Computed values

HSE06 run on 3C-SiC (F-43m), F on C's site, charge +3 (remark: rough, as a distortion around the defect is nearly unstable) finished: F self-force constant along the softest principal axis = 3.3 eV/Å², intermediate principal value of the onsite force-constant tensor Φii of the fluorine atom = 3.3 eV/Å², on-site force constant of F along the stiffest direction = 4.0 eV/Å²
HSE06 run on zinc-blende GaP (F-43m), interstitial F, charge -1 finished: F self-force constant (same in all directions) = 4.4 eV/Å²
HSE06 run on BN (boron nitride) (#216), F_{i} center, charge state -1 finished: F self-force constant (same in all directions) = 31.0 eV/Å²
r2SCAN run on germanium-I, F_{i} center, charge state -1 finished: F self-force constant (same in all directions) = 2.7 eV/Å²
PBEsol run on rock salt magnesium monoxide, F_{i} center, charge state -1 finished: F self-force constant (same in all directions) = 20.3 eV/Å²
PBEsol run on tetragonal germanium oxide, F_{O} center, charge state +1 finished: F self-force constant along the softest principal axis = 4.6 eV/Å², intermediate principal value of the onsite force-constant tensor Φii of the fluorine atom = 8.0 eV/Å², on-site force constant of F along the stiffest direction = 13.0 eV/Å²
r2SCAN run on zinc blende gallium(III) antimonide (#216), F_{Sb} center, neutral charge state, relaxed off-site F, interstitial-vacancy-like configuration finished: F self-force constant along the softest principal axis = 1.4 eV/Å², intermediate principal value of the onsite force-constant tensor Φii of the fluorine atom = 2.2 eV/Å², on-site force constant of F along the stiffest direction = 4.8 eV/Å²
PBEsol run on C (carbon) (#227), F_{C} center, charge-neutral, 1 unpaired spin (remark: its small supercell probably lowers the symmetry; from a small supercell, whose images affect the defect strongly) finished: F self-force constant along the softest principal axis = 8.8 eV/Å², intermediate principal value of the onsite force-constant tensor Φii of the fluorine atom = 10.9 eV/Å², on-site force constant of F along the stiffest direction = 27.4 eV/Å²
r2SCAN run on alpha-aluminium oxide (#167), F_{O} center, charge state +1 finished: F self-force constant along the softest principal axis = 6.8 eV/Å², intermediate principal value of the onsite force-constant tensor Φii of the fluorine atom = 9.3 eV/Å², on-site force constant of F along the stiffest direction = 12.3 eV/Å²
HSE06 run on monoclinic HfO2 (P21/c), F on O's site, threefold O site, charge -1 finished: F self-force constant along the softest principal axis = 3.6 eV/Å², intermediate principal value of the onsite force-constant tensor Φii of the fluorine atom = 8.3 eV/Å², on-site force constant of F along the stiffest direction = 16.6 eV/Å²
PBEsol run on bixbyite indium sesquioxide, F_{O} center, charge state +1 finished: F self-force constant along the softest principal axis = 3.3 eV/Å², intermediate principal value of the onsite force-constant tensor Φii of the fluorine atom = 4.2 eV/Å², on-site force constant of F along the stiffest direction = 8.7 eV/Å²
r2SCAN run on zinc blende aluminium arsenide (#216), F_{As} center, net charge +2, off-centre F in the optimised geometry finished: F self-force constant along the softest principal axis = 2.9 eV/Å², intermediate principal value of the onsite force-constant tensor Φii of the fluorine atom = 3.7 eV/Å², on-site force constant of F along the stiffest direction = 6.5 eV/Å²